Computed values

Calculations on a Cl atom (in Cl3Si; bonded to Si; Cl-Si 2.02 Å) of the adsorbed product of the step Si2Cl6 → SiCl3* + SiCl3* (SiCl3 = trichlorosilyl) on Ru(0001)-p(2×2)-O (θ = 1/4, hcp sites) (adsorbed at a surface density of 0.99 × 10¹⁴ per cm²) with RPBE ΔSCF on r2SCAN+rVV10 geometries (remark: its lab check passed, but had no case like this; the product may have lower forms) yield an E_B(Cl 2p3/2) (E_F = 0, calibrated to one experimental line) of 200.15 eV.
Calculations on a manganese atom occupying a hafnium lattice site in HfSiO4 [I41/amd] (charge +1, spin 2, about Cs symmetry, nucleus: Mn with 6 O at 1.89 to 2.10 Å, part of the defect and with the most spin) with r2SCAN on HSE06 geometries (remark: transition-metal guests' couplings missed their lab check; the ground state is unsure; the orbital term is left out, and may be large) yield a ⁵⁵Mn Fermi contact parameter of -93.1 MHz and a ⁵⁵Mn anisotropic hyperfine coupling b (A∥ = a + 2b) of 3.82 MHz.
Calculations on randomly placed interstitial O atoms in Ni3Al [Pm-3m] (2.9 per 100 lattice sites, begun with parallel moments, atoms at rest, averaged over directions, two spin channels in parallel) with r2SCAN + Kubo-Greenwood on PBEsol geometries (remark: not checked against measurements; spin mixing could raise it; any ferromagnetism of this host is weak, and may not be real; this functional tends to overestimate metals' moments) yield a residual resistivity ρ_0 of 81.4 μΩ-cm and a residual electrical resistivity normalized by defect concentration of 28 μΩ cm per % of sites.
Calculations on a defect pair of a silicon atom occupying a hafnium lattice site and a sulfur atom occupying an oxygen lattice site in monoclinic HfO2 [P21/c] (defect charge +1, S = 1/2, O position (4 × Hf, d_avg = 2.20 Å), ~C1 point symmetry) with DD-PBE0 on HSE06 geometries (remark: this charge is never the stable one) yield a total net spin on hafnium atoms of 0.04 electrons, a total net spin on oxygen atoms of 0.48 electrons, a total net spin on sulfur atoms of 0.48 electrons and a total net spin on silicon atoms of -0.01 electrons.
Calculations on the ligand transfer F* + SiCl4 → Cl* + SiFCl3, which hands Cl to a top In atom (originally bonded to 6 F) on InF3(01-12) (1.17 nm² supercell) with rev-vdW-DF2//r2SCAN+rVV10 (remark: not checked against measurements) yield a ΔE of the deepest bound state found vs. the separated reactants of -1.13 eV and an E(separated products) − E(most strongly bound state found) of 0.30 eV.
Calculations on a carbon atom occupying a selenium lattice site in rock-salt PbSe (using elemental reference phases for the atomic chemical potentials) with hybrid DFT (HSE06) (remark: not checked against measurements) yield an E_form (E_F at midgap) of 5.64 eV, a ground-state defect charge for E_F − E_V = E_g/2 of -2 e and a formation energy E_f of the defect with charge -2 for a Fermi level at the top of the valence band of 6.36 eV.
With hybrid DFT (HSE06), we obtain for a silicon atom occupying an oxygen lattice site in bixbyite Sc2O3 (using elemental reference phases for the atomic chemical potentials) (remark: not checked against measurements) an E_form (E_F at midgap) of 6.09 eV, a ground-state defect charge for E_F − E_V = E_g/2 of 4 e, a formation energy E_f of the defect with charge +4 for a Fermi level at the top of the valence band of -5.34 eV, a formation energy E_f of the defect with charge +3 for a Fermi level at the top of the valence band of -1.59 eV, a formation energy E_f of the defect with charge 0 for a Fermi level at the top of the valence band of 9.96 eV and a formation energy E_f of the defect with charge -1 for a Fermi level at the top of the valence band of 14.84 eV.
Calculations on In-P bond breaking by OH⁻(aq) in InP modeled as an In(OH)2(H2O)-PH2 cluster (1 extra explicit H2O, etchant concentration 1 mol/L, hydrolytic mechanism) with ωB97M-V/SMD//B3LYP-D4 (remark: this method missed its lab check; the metal has fewer neighbors than in many solids, so may react far more easily than its film; the metal may hold too few waters; with so few waters the barrier may be far off; ωB97M-V's barriers on metals are below measured ones) yield a ΔG‡ component at 25 °C from the electronic energy in vacuum of 160.4 kJ mol⁻¹, a contribution of implicit solvation to the free energy of activation at 25 °C of -43.7 kJ mol⁻¹, a zero-point energy contribution to the Gibbs free energy of activation at 25 °C of -9.0 kJ mol⁻¹, a finite-temperature enthalpy correction to the Gibbs free energy barrier (without ZPVE) at 25 °C of 3.0 kJ mol⁻¹ and a −TΔS‡ at 25 °C of -6.3 kJ mol⁻¹.
Calculations on a Zn atom (bonded to 5 O at 1.92 to 2.17 Å) in amorphous InGaZnO4 (cooled at 3 K/ps) (defect-free, quenched sample 6) with DFT (r2SCAN) (remark: such values missed their lab check; a learned potential made the glass; the sign means little, as η is near 1) yield a ⁶⁷Zn quadrupole coupling constant (C_Q) of -14.2 MHz and an asymmetry parameter η of the electric field gradient tensor of 0.92.
Calculations on diffusion of the pair of substitutional Cu and a vacancy on Al sites along the Σ3 (111)[1-10] symmetric tilt grain boundary in CsCl-type IrAl with DFT (PBEsol) (remark: not checked against measurements) yield an energy change on moving the defect from bulk IrAl to the boundary (negative if energetically favourable) of 2.54 eV.
Calculations on a bismuth atom occupying a niobium lattice site in B-Nb2O5 with DFT (r2SCAN) yield a QTAIM charge of the Bi atom with the defect in the 0 charge state of 2.71 e and a QTAIM charge of the Bi atom with the defect in the -2 charge state of 2.11 e.
Calculations on Au on B's site in cubic BAs [F-43m] with DD-RSH-CAM (remark: spin-orbit coupling matters here, and is left out; less sure for a partly filled d or f shell; a charge may not be stable) yield a charge-state transition level (-/2-) referenced to the VBM of 1.58 eV and a charge-state transition level (-/2-) under the CBM of 0.22 eV.
Calculations on the gas-phase dissociative electron attachment e⁻ + TiCl3(Me-amd) → TiCl2(Me-amd) + Cl⁻ (Me-amd: N,N'-dimethylacetamidinato) with r2SCAN-D4//ωB97X-D3(BJ) (remark: not checked against measurements) yield a 0 K thermochemical threshold energy of 0.13 eV.
With r2SCAN+rVV10, we obtain for the reaction Al* + F* + H(Me2amd)(g) → Al(Me2amd)* + HF(g) (Me2amd = N,N'-dimethylacetamidinate) at a top Al atom (originally bonded to 3 F and 3 O) on fluorinated (0001)-oriented alpha-phase Al2O3, fluorine areal density 10.2×10¹⁴ cm⁻² (reconstructed surface, 1.37 nm² cell) (remark: not checked against measurements; the surface has many rebuilt forms, and lower ones may exist) an energy change on ligand uptake of -1.53 eV.
With r2SCAN-D4/SMD//B3LYP-D4 with no outer waters, we obtain for the aqueous half-reaction [TiOF2(OH)2]²⁻ + H2O + H⁺ + e⁻ ⇌ [TiF2(OH)3(H2O)]²⁻ (remark: the same calculation in ωB97M-V/SMD missed its lab check; the method's mean absolute error on like measurements is 0.26 V) an E°_red (vs. SHE) of -1.45 V.
With DLPNO-CCSD(T)/CBS//B3LYP-D4 plus ωB97M-V/SMD solvation, we obtain for hydrolytic Si–N scission by the acid H3O⁺(aq) in a SiF3-NHSiH3 cluster representing silicon nitride (with 2 extra explicit water molecules and 1 M etchant, via an associative route) (remark: this method missed its lab check; the change with temperature is unreliable; ωB97M-V's Si-N barriers are far below those from measured etch rates) a log10 of the Eyring rate constant per bond (s⁻¹) at 80 °C and 1 M etchant of 3.1 and a log10 of the Eyring rate constant per bond (s⁻¹) at 160 °C and 1 M etchant of 3.1.
Calculations on a cobalt atom occupying a scandium lattice site in intermetallic ScAl [Pm-3m] (rich limits from the elemental reference phases or the onset of spontaneous vacancy formation, neglecting secondary compound phases) with PBEsol on r2SCAN geometries (remark: not checked against measurements; may not be converged with the cell's size) yield a Co impurity formation energy in the Sc-rich limit, referenced to bulk Co of 0.87 eV and a Co impurity formation energy in the Al-rich limit, referenced to bulk Co of -0.06 eV.
Calculations on interstitial O atom in the vicinity of the a-HfO2/a-In2O3 interface (a-In2O3 side, 6.8 Å from interface 1, nearest neighbors 1 In and 2 O (q = +2), 4 In (q = -2)) with HISS (remark: one site in one model; a metastable level in HSE06; includes a wider rearrangement of the stack; the defect moves or rebonds away from this site; not converged with the cell's size; its depth differs with its charge; the same calculation in HSE06 missed its lab check) yield an E_t − E_v (-1/-2), a-In2O3 of 1.82 eV.
With DD-RSH-CAM + a hydrogenic model with r2SCAN's band mass, we obtain for the lithium interstitial in tetragonal PbTiO3 [P4mm] (remark: a lower state may be missing; this method missed its lab check) a charge-state transition level (+/0) referenced to the VBM of 3.85 eV and a charge-state transition level (+/0) under the CBM of 0.01 eV.
Calculations on a defect pair of a missing tin atom and a niobium atom occupying a tin lattice site in rutile SnO2 (charge -2, spin 1/2, about C1 symmetry, nucleus: Sn with 6 O at 2.06 to 2.07 Å, 3.56 Å from the atom with the most spin) with r2SCAN on HSE06 geometries yield a Voronoi spin population of the atom of -0.001 electrons.
Calculations on gaseous PS (name: phosphorus monosulfide) with binary-encounter-Bethe (BEB) theory on G0W0 levels//ωB97X-D3(BJ) (remark: not checked against measurements) yield a total electron-impact ionization cross section Q_ion(10 eV) of 0.297 Å², a total electron-impact ionization cross section Q_ion(12 eV) of 0.686 Å², a total electron-impact ionization cross section Q_ion(15 eV) of 2.07 Å², a total electron-impact ionization cross section Q_ion(20 eV) of 4.00 Å², a total electron-impact ionization cross section Q_ion(30 eV) of 6.31 Å² and a total electron-impact ionization cross section Q_ion(50 eV) of 7.65 Å².
With ωB97M-V/SMD//B3LYP-D4, we obtain for the aqueous cleavage of the Si-N bond of Si(OH)3-N(SiH3)2 (a cluster model of silicon nitride) by acetic acid (3 further explicit waters, etchant at 1 mol/L, associative path) (remark: this method missed its lab check) a ΔG of the reactant complex vs. separated reactants (25 °C) of 14.2 kJ mol⁻¹, a Gibbs energy of activation Δ‡G for TS1 measured from the isolated reactants (formation of the Si-O bond, 25 °C) of 80.5 kJ mol⁻¹, a relative Gibbs energy of the intermediate adduct (25 °C, separated reactants taken as zero) of 45.8 kJ mol⁻¹, a ΔG(isolated reactants → transition state 2) for cleavage of the Si–N bond at 25 °C of 48.4 kJ mol⁻¹ and a G_rel of the product complex (25 °C, reference: infinitely separated reactants) of 7.8 kJ mol⁻¹.
Calculations on Ti on In's site next to Zn on In's site in bixbyite In2O3 [Ia-3] (charge +1, spin 1/2, on the In site with 6 O at a mean 2.19 Å and the In site with 6 O at a mean 2.19 Å, about C1 symmetry, nucleus: O with 4 In at 2.15 to 2.29 Å, 2.66 Å from the atom with the most spin) with hybrid DFT (HSE06) (remark: a lower, rearranged state exists) yield a ¹⁷O A-tensor eigenvalue of smallest magnitude of 2.65 MHz, an oxygen-17 hyperfine interaction tensor eigenvalue with the middle absolute value of 3.07 MHz, a ¹⁷O A-tensor eigenvalue of largest magnitude of -44.0 MHz and a core spin-polarisation contribution to A_iso(¹⁷O) of 13.4 MHz.
With HSE06 (partly with r2SCAN force constants) + T-matrix and Boltzmann transport, we obtain for the nitrogen interstitial in zinc oxide ZnO (q = +1, S = 2/2, n_def = 1×10²⁰ cm⁻³, without phonon–carrier scattering, orientational average) (remark: the same calculation in r2SCAN missed its lab check on dopants that give free carriers; the defect's scattering is probably a little low; leaves out scattering by the defect's spin or reorientation; from a small supercell, whose images affect the defect strongly) a lattice thermal conductivity κ_L at 300 K for a boundary mean free path of 20 nm of 9.15 W/m-K, a lattice thermal conductivity κ_L at 300 K for a boundary mean free path of 100 nm of 16.9 W/m-K and a lattice thermal conductivity κ_L at 300 K for a boundary mean free path of 1000 nm of 28.2 W/m-K.
Calculations on an iron atom occupying an aluminum lattice site in ordered AlSb0.75As0.25 [P-43m] (alloy with an ordered atomic arrangement) with DD-RSH-CAM (remark: this method missed its lab check on levels) yield a zero-phonon line (ZPL) for electron capture at q = 0 of 1.25 eV, a relaxation energy for electron capture in charge state 0 of 0.10 eV, a photoluminescence peak energy for radiative recombination of a conduction-band electron with the defect in charge state 0 of 1.15 eV and an emission linewidth at 300 K for electron capture by the 0 charge state of 0.17 eV.
Calculations on tmeda adsorbed on Co/Si-terminated CoSi2(110) (tmeda: tetramethylethylenediamine) with optB88-vdW//rev-vdW-DF2 (remark: the same calculation in rev-vdW-DF2 missed its lab check on binding energies) yield a Gibbs free energy change on adsorption (harmonic) at 200 °C and 10 Pa of -0.03 eV, a Gibbs free energy change on adsorption (harmonic) at 300 °C and 10 Pa of 0.27 eV and a Gibbs free energy change on adsorption (harmonic) at 400 °C and 10 Pa of 0.58 eV.
With ωB97M-V/C-PCM//B3LYP-D4, we obtain for the oxidation of the Si–Ge bond in SiH2(OH)-GeH3 (a cluster model of SiGe) by aqueous H2O2 in the presence of HCl (microsolvated by 3 additional waters, 1 M etchant with its components preassociated, oxidation via a stepwise route) (remark: this method missed its lab check) a ΔG of the reactant complex vs. separated reactants (25 °C) of 21.7 kJ mol⁻¹, a Gibbs energy change at 25 °C on going from the separated reactants to transition state 1 (Si-O formation accompanied by 2 H transfers) of 39.0 kJ mol⁻¹, a relative Gibbs energy of the intermediate adduct (25 °C, separated reactants taken as zero) of 34.5 kJ mol⁻¹, a Gibbs energy of the second transition state relative to the separated reactants, Ge-O forms, Si-Ge breaks, O-O breaks and 2 H transfers, 25 °C of 85.5 kJ mol⁻¹ and a G_rel of the product complex (25 °C, reference: infinitely separated reactants) of -452.0 kJ mol⁻¹.
With hybrid DFT (HSE06), we obtain for a defect pair of a missing oxygen atom and a fluorine atom occupying an oxygen lattice site in zircon (ZrSiO4) (charge -2, spin 1/2, about Cs symmetry, nucleus: O with 1 Si at 1.62 Å and 2 Zr at 2.13 to 2.26 Å, 3.88 Å from the atom with the most spin, mean of 2 alike) a ¹⁷O A-tensor eigenvalue of smallest magnitude of -7.81 MHz, an oxygen-17 hyperfine interaction tensor eigenvalue with the middle absolute value of -7.99 MHz, a ¹⁷O A-tensor eigenvalue of largest magnitude of -11.9 MHz and a core spin-polarisation contribution to A_iso(¹⁷O) of 0.74 MHz.
Calculations on an In dangling bond on an In atom backed by two As and two O, near the interface of Al2O3 with In-terminated InAs(001) (1.0 Å into the InAs from interface 1, the upper cation-terminated (001) face of InAs against Al2O3, total charge 0, reaction: In• + HF → In-F + H) with hybrid DFT (HSE06) (remark: one path at one site in one model; the released atom ends up bonded, not free; an end point may not be fully relaxed; may include a change elsewhere in the stack; the path dips below its start; the reactants have a lower arrangement; a carrier stays in the bands, so the reacting atoms have another charge; not checked against measurements) yield a barrier for the forward reaction of 0.41 eV and a reaction energy of 0.09 eV.
With DFT (PBEsol), we obtain for S-for-Cu substitution at the Al-terminated θ-CuAl2(001)‖TiN(001) coincidence interface (Γ = 1/0.72 atoms/nm², 1:4 interface supercell, twisted by 0°, TiN lattice strained 0.3% and 0.3%) (remark: the same calculation in r2SCAN missed its lab check; an idealized interface, with no sites tried inside the TiN) a solute-induced change in the work of separation per solute atom in the Rice-Wang model, solute on the TiN side after fracture (negative = embrittling) of 0.17 eV.
Calculations on NH3-mediated Si–Ge bond hydrolysis in SiH2(OH)–GeH3 (SiGe cluster model) in water (with 3 extra explicit water molecules and 1 M etchant, via an associative route) with ωB97M-V/SMD//B3LYP-D4 (remark: this method missed its lab check; the change with temperature is unreliable; ωB97M-V's barriers for Ge and SiGe are far above those from measured etch rates) yield a free energy of activation ΔG_act (80 °C, max. rise from reactants or any prior minimum) of 59.5 kJ mol⁻¹ and a log10 of the Eyring rate constant per bond (s⁻¹) at 80 °C and 1 M etchant of 4.1.
With DFT (LDA), we obtain for perovskite BaZrO3 with 1 Zr replaced by Ga and 1 O by F in a supercell of 8 formula units (lowest-energy configuration found, zero stress, space group P1, pseudocubic axes a ≤ b ≤ c, single-domain response at 0 K and constant strain) (remark: the same calculation in r2SCAN+rVV10 missed its lab check; functionals disagree on whether it's polar; the cell is polar, so this may be a frozen ferroelectric's response; its symmetry isn't settled) an orientationally averaged static dielectric constant of 41.9, a static relative permittivity along the a axis of 40.2, a static ε_r along b of 40.0 and a static dielectric constant along c of 45.5.